Simulation summary

compound  space group  case  functional  remark  result
alpha-Al2O3  R-3c  N on O's site, neutral, 1 unpaired electron, 1e20 defects/cm³  r²SCAN + T-matrix and Boltzmann transport  this method missed its lab check; leaves out scattering by the defect's spin or reorientation  lattice thermal conductivity at 300 K (perpendicular to c) 37.9 W/(m K); lattice thermal conductivity at 300 K (along c) 39.5 W/(m K)
IGZO  R3m  F_O defect, ordered cell, site: O (nearest neighbors 1 Ga, 3 Zn), charge state: +1, carrier scattering excluded, directional avg.  PBEsol (partly with r²SCAN force constants) + T-matrix and Boltzmann transport  the same calculation in r2SCAN missed its lab check on dopants that give free carriers; the defect's scattering is probably a little low; the real, disordered material conducts heat much less well  lattice thermal conductivity at 300 K (1e17 defects/cm³) 23.2 W/(m K); lattice thermal conductivity at 300 K (1e18 defects/cm³) 23.2 W/(m K); lattice thermal conductivity at 300 K (1e19 defects/cm³) 22.7 W/(m K); lattice thermal conductivity at 300 K (1e20 defects/cm³) 20.2 W/(m K); lattice thermal conductivity at 300 K (1e21 defects/cm³) 13.6 W/(m K)
MgO  Fm-3m  Sr on Mg's site, neutral  HSE06 (partly with r²SCAN force constants) + T-matrix and Boltzmann transport  the same calculation in r2SCAN missed its lab check  lattice thermal conductivity at 300 K (1e17 defects/cm³) 54.8 W/(m K); lattice thermal conductivity at 300 K (1e18 defects/cm³) 54.5 W/(m K); lattice thermal conductivity at 300 K (1e19 defects/cm³) 51.8 W/(m K); lattice thermal conductivity at 300 K (1e20 defects/cm³) 39.8 W/(m K); lattice thermal conductivity at 300 K (1e21 defects/cm³) 19.1 W/(m K)
BN  F-43m  Hf on B's site, charge +1, no free-carrier scattering, 1e20 defects/cm³  HSE06 (partly with r²SCAN force constants) + T-matrix and Boltzmann transport  the same calculation in r2SCAN missed its lab check on dopants that give free carriers; the defect's scattering is probably a little low; from a small supercell, whose images affect the defect strongly  lattice thermal conductivity at 300 K (free paths limited by boundaries to 20 nm) 56.3 W/(m K); lattice thermal conductivity at 300 K (free paths limited by boundaries to 100 nm) 133 W/(m K); lattice thermal conductivity at 300 K (free paths limited by boundaries to 1000 nm) 211 W/(m K)
3C-SiC  F-43m  Hf on Si's site, neutral  r²SCAN + T-matrix and Boltzmann transport  this method missed its lab check; rough, as it's largely extrapolated to long waves  lattice thermal conductivity at 300 K (1e21 defects/cm³) 48.4 W/(m K)
zinc blende gallium monoarsenide  F4̄3m  Si_As defect, defects of charge -1, ignoring scattering from mobile carriers  HSE06 (partly with r²SCAN force constants) + T-matrix and Boltzmann transport  the same calculation in r2SCAN missed its lab check on dopants that give free carriers; the defect's scattering is probably a little low  lattice thermal conductivity at 300 K (1e17 defects/cm³) 46.2 W/(m K); lattice thermal conductivity at 300 K (1e18 defects/cm³) 46.1 W/(m K); lattice thermal conductivity at 300 K (1e19 defects/cm³) 45.2 W/(m K); lattice thermal conductivity at 300 K (1e20 defects/cm³) 39.2 W/(m K); lattice thermal conductivity at 300 K (1e21 defects/cm³) 22.7 W/(m K)
C  Fd-3m  interstitial Li, charge +1, no free-carrier scattering, 1e20 defects/cm³  HSE06 (partly with r²SCAN force constants) + T-matrix and Boltzmann transport  the same calculation in r2SCAN missed its lab check on dopants that give free carriers; from a small supercell, whose images affect the defect strongly  lattice thermal conductivity at 300 K (with only the defect's force-constant change, as if it had no mass) 1740 W/(m K)
zinc-blende InP  F-43m  interstitial Al, charge +3, no free-carrier scattering  PBEsol (partly with r²SCAN force constants) + T-matrix and Boltzmann transport  the same calculation in r2SCAN missed its lab check on dopants that give free carriers; the defect's scattering is probably a little low  lattice thermal conductivity at 300 K (1e17 defects/cm³) 50.9 W/(m K); lattice thermal conductivity at 300 K (1e18 defects/cm³) 48.9 W/(m K); lattice thermal conductivity at 300 K (1e19 defects/cm³) 37.6 W/(m K); lattice thermal conductivity at 300 K (1e20 defects/cm³) 19.8 W/(m K); lattice thermal conductivity at 300 K (1e21 defects/cm³) 10.3 W/(m K)
wurtzite GaN  P63mc  Y on Ga's site, neutral, 1e20 defects/cm³, averaged over directions  r²SCAN + T-matrix and Boltzmann transport  this method missed its lab check  lattice thermal conductivity at 300 K (with only the defect's mass change) 215 W/(m K); lattice thermal conductivity at 300 K (with only the defect's force-constant change) 133 W/(m K)
wurtzite aluminium nitride  -  Hf_Al defect, direction-averaged, q = +1, n_def = 1e20 cm⁻³, carrier-phonon scattering not included  HSE06 (partly with r²SCAN force constants) + T-matrix and Boltzmann transport  the same calculation in r2SCAN missed its lab check on dopants that give free carriers; the defect's scattering is probably a little low  lattice thermal conductivity at 300 K (with only the defect's force-constant change) 227 W/(m K)
beta-gallium sesquioxide  -  Al_Ga defect, Ga_tet site, charge state 0, direction-averaged  PBEsol (partly with r²SCAN force constants) + T-matrix and Boltzmann transport  the same calculation in r2SCAN missed its lab check  lattice thermal conductivity at 300 K (1e17 defects/cm³) 17.0 W/(m K); lattice thermal conductivity at 300 K (1e18 defects/cm³) 17.0 W/(m K); lattice thermal conductivity at 300 K (1e19 defects/cm³) 16.9 W/(m K); lattice thermal conductivity at 300 K (1e20 defects/cm³) 16.3 W/(m K); lattice thermal conductivity at 300 K (1e21 defects/cm³) 13.1 W/(m K)
β-Si3N4  P63/m  V on Si's site, charge -1, 2 unpaired electrons, no free-carrier scattering, 1e20 defects/cm³, averaged over directions  r²SCAN + T-matrix and Boltzmann transport  this method missed its lab check on dopants that give free carriers; the defect's scattering is probably a little low; leaves out scattering by the defect's spin or reorientation; this method makes the pure crystal's conductivity far too high  lattice thermal conductivity at 300 K (free paths limited by boundaries to 20 nm) 17.1 W/(m K); lattice thermal conductivity at 300 K (free paths limited by boundaries to 100 nm) 31.3 W/(m K); lattice thermal conductivity at 300 K (free paths limited by boundaries to 1000 nm) 52.3 W/(m K)